| crystal | space group | functional | volume [Å³/atom] |
|---|---|---|---|
| NaSrRhF₆ | P312, No. 149 | DFT-r2SCAN | 15.1 |
| FePt5 | C2/m | MEAM (force field) | 14.5 |